DFT results

When a sheet of Hf2TaS4Se2 [C2/m] (3 layers) is calculated with r2SCAN+SOC, the calculated band gap is 0.00 eV.

We ran r2SCAN+rVV10 on BaCoF6 [R-3m] and found that its calculated band gap is 0.83 eV.

When Ti3Ru [P4/mmm] is calculated with WC, the calculated band gap is 0.00 eV.

We ran DFT-HSE06 on a (101) film of TaRu3Ge2 (about 11 Å thick (on the ordered crystal's own axes)) and found that its calculated band gap is 0.00 eV.

When the (11-20) facet of CoPdGe2Si2 [R3m] (slab thickness = 5.9 Å) is calculated with HSEsol, the calculated band gap is 0.00 eV.

We ran DFT-r2SCAN on the (11-20) surface of YScAu2Ga2 [P-3m1] (8.8 Å film) and found that its calculated band gap is 0.00 eV.

We ran N12 on the (010) facet of Sc5ZrSb6 [C2/m] (slab thickness = 18.4 Å) and found that its calculated band gap is 0.00 eV.

We ran r2SCAN+rVV10 on AuAl8 [I4/mmm] and found that its calculated band gap is 0.00 eV.

When Co2Ag2Cu [C2/m] is calculated with DFT-HSE06, the calculated band gap is 0.00 eV.

When a sheet of HgI2 (mercury(II) iodide) [I41/amd] (2-layer) is calculated with HSE06+D3, the calculated band gap is 2.55 eV. Experimentally, bulk HgI2 (tetragonal (red), P42/nmc) has a band gap of 2.1 eV (single crystal).

We ran DFT-HSE06 on the (100) surface of Mg3Pt7 [C2/m] (13.9 Å film) and found that its calculated band gap is 0.00 eV.

We ran DFT-PBEsol on CdMg4O5 [I-4] and found that its calculated band gap is 2.38 eV.